With r2SCAN+rVV10, we obtain for a short-circuited IrAl/KNbO$_{3}$/IrAl (001) heterostructure with Ir-terminated IrAl and with KNbO$_{3}$ in the tetragonal P4mm phase (abrupt interfaces, CsCl-type IrAl strained to match a single-domain, KO-terminated film of 17 cation planes) (remark: this method missed its lab check; the electrode is strained by up to 6.1%; sensitive to the k-mesh; carriers spilled into the film in r2SCAN+rVV10, so barriers and fields reflect a pinned band edge, not the interface; includes any change in the interface's bonding) a change in electron Schottky barrier height on polarization reversal (P away from minus toward the electrode) of 0.80 eV, a switching-induced shift of the electron injection barrier, extrapolated to a thick film (P away from minus toward the electrode) of 1.14 eV and an effective screening length λ$_{eff}$ of 0.133 angstrom. With PBEsol with a finer k-mesh on r2SCAN+rVV10 geometries, we obtain for a slab of Pca2_1 Hf$_{0.5}$Zr$_{0.5}$O$_{2}$(001) in contact on both sides with the Si face of short-circuited CoSi$_{2}$(001) electrodes (8 cation planes thick, ordered alloy, fluorite-type CoSi2 strained to fit the film, abrupt single-domain model, polarization counted from cubic fluorite, with 1 O removed for each outermost cation at its top interface, at the top electrode) (remark: the same calculation in r2SCAN+rVV10 missed its lab check; the electrode is strained by up to 5.1%; includes any change in the interface's bonding) a change in electron Schottky barrier height on polarization reversal (P away from minus toward the electrode) of 0.89 eV. Calculations on a shorted parallel-plate capacitor made of (0001)-oriented WZ ZnO and (111)-oriented, nitrogen-terminated NbN electrodes (single-domain film of 8 cation layers, sharp interfaces, rocksalt NbN electrodes strained to the film lattice) with LDA on r2SCAN+rVV10 geometries (remark: the same calculation in r2SCAN+rVV10 missed its lab check; an electrode reconstructed; sensitive to the k-mesh; carriers spilled into the film in r2SCAN+rVV10, so barriers and fields reflect a pinned band edge, not the interface; includes any change in the interface's bonding) yield a change in electron Schottky barrier height on polarization reversal (P away from minus toward the electrode) of -0.52 eV. With LDA on r2SCAN+rVV10 geometries, we obtain for ferroelectric orthorhombic (Pca2_1) Hf$_{0.5}$Zr$_{0.5}$O$_{2}$(001) sandwiched between IrAl(110) electrodes under short-circuit conditions (single-domain ordered-alloy film of 8 cation layers, abrupt interfaces, CsCl-type IrAl coherently strained to the film, cubic fluorite as the polarization reference) (remark: the same calculation in r2SCAN+rVV10 missed its lab check; includes any change in the interface's bonding) a change in electron Schottky barrier height on polarization reversal (P away from minus toward the electrode) of 0.00 eV. Calculations on the short-circuited TiN(111)/Pca2_1-Hf$_{0.5}$Zr$_{0.5}$O$_{2}$(001)/TiN(111) heterostructure with each electrode terminated by its Ti plane (8 cation planes thick, ordered alloy, rock-salt TiN strained to fit the film, abrupt single-domain model, polarization counted from cubic fluorite, with 1/6 O added for each outermost cation at its top interface, at the bottom electrode) with PBEsol on r2SCAN+rVV10 geometries (remark: the same calculation in r2SCAN+rVV10 missed its lab check; sensitive to spin; includes any change in the interface's bonding) yield a change in electron Schottky barrier height on polarization reversal (P away from minus toward the electrode) of 0.26 eV. Calculations on a short-circuited metal-ferroelectric-metal capacitor of P4mm PbTiO$_{3}$(001) with SrO-terminated SrRuO$_{3}$(001) as the metal (25 cation layers, TiO$_{2}$-terminated, cubic perovskite SrRuO$_{3}$ strained to match the film, abrupt interfaces, single domain) with RPBE on r2SCAN+rVV10 geometries (remark: the same calculation in r2SCAN+rVV10 missed its lab check; sensitive to spin; carriers spilled into the film in r2SCAN+rVV10, so barriers and fields reflect a pinned band edge, not the interface; includes any change in the interface's bonding) yield a change in electron Schottky barrier height on polarization reversal (P away from minus toward the electrode) of 1.74 eV. Calculations on a shorted capacitor of wurtzite Al0.67Sc0.33N (0001) between Ta-ended TaC(111) electrodes (8 cation planes thick, ordered alloy with zigzag chains of the rarer cation, rock-salt TaC strained to fit the film, abrupt single-domain model) with PBEsol on r2SCAN+rVV10 geometries (remark: the same calculation in r2SCAN+rVV10 missed its lab check; carriers spilled into the film in r2SCAN+rVV10, so barriers and fields reflect a pinned band edge, not the interface; includes any change in the interface's bonding) yield a change in electron Schottky barrier height on polarization reversal (P away from minus toward the electrode) of 1.11 eV. With r2SCAN+rVV10, we obtain for a short-circuited metal-ferroelectric-metal capacitor of P4mm KNbO$_{3}$(001) with MoO$_{2}$-terminated SrMoO$_{3}$(001) as the metal (17 cation layers, KO-terminated, cubic perovskite SrMoO$_{3}$ strained to match the film, abrupt interfaces, single domain) (remark: this method missed its lab check; sensitive to the k-mesh; carriers spilled into the film in r2SCAN+rVV10, so barriers and fields reflect a pinned band edge, not the interface; includes any change in the interface's bonding) a change in electron Schottky barrier height on polarization reversal (P away from minus toward the electrode) of 0.47 eV, a switching-induced shift of the electron injection barrier, extrapolated to a thick film (P away from minus toward the electrode) of 0.57 eV and an effective screening length λ$_{eff}$ of 0.067 angstrom. Calculations on a shorted capacitor of wurtzite GaN (0001) between Zr-ended ZrB2(0001) electrodes (8 cation planes thick, AlB2-type ZrB2 strained to fit the film, abrupt single-domain model) with RPBE on r2SCAN+rVV10 geometries (remark: the same calculation in r2SCAN+rVV10 missed its lab check; carriers spilled into the film in r2SCAN+rVV10, so barriers and fields reflect a pinned band edge, not the interface; includes any change in the interface's bonding) yield a change in electron Schottky barrier height on polarization reversal (P away from minus toward the electrode) of -1.44 eV. Calculations on a shorted parallel-plate capacitor made of (0001)-oriented WZ Zn$_{0.67}$Mg$_{0.33}$O and (111)-oriented, niobium-terminated NbN electrodes (single-domain film of 8 cation layers, zigzag-chain ordering of the minority cation, NaCl-type NbN coherently strained to the film) with LDA on r2SCAN+rVV10 geometries (remark: the same calculation in r2SCAN+rVV10 missed its lab check; an interface reacted; carriers spilled into the film in r2SCAN+rVV10, so barriers and fields reflect a pinned band edge, not the interface; includes any change in the interface's bonding) yield a change in electron Schottky barrier height on polarization reversal (P away from minus toward the electrode) of 0.65 eV. With PBEsol with a finer k-mesh on r2SCAN+rVV10 geometries, we obtain for a short-circuited Mo(110)/Hf$_{0.5}$Zr$_{0.5}$O$_{2}$(001)/Mo(110) capacitor with a polar Pca2_1 film (8 cation planes thick, ordered alloy, bcc Mo strained to fit the film, abrupt single-domain model, polarization counted from cubic fluorite, with 1/2 N added for each outermost cation at its top interface, at the bottom electrode) (remark: the same calculation in r2SCAN+rVV10 missed its lab check; includes any change in the interface's bonding) a change in electron Schottky barrier height on polarization reversal (P away from minus toward the electrode) of 0.13 eV. Calculations on a short-circuited MIM structure (insulator: wurtzite GaN(0001), electrodes: RhAl(110)) (single-domain film of 8 cation layers, abrupt interfaces, CsCl-type RhAl coherently strained to the film) with PBEsol with a finer k-mesh on r2SCAN+rVV10 geometries (remark: the same calculation in r2SCAN+rVV10 missed its lab check; the electrode is strained by up to 7.4%; includes any change in the interface's bonding) yield a change in electron Schottky barrier height on polarization reversal (P away from minus toward the electrode) of -0.69 eV.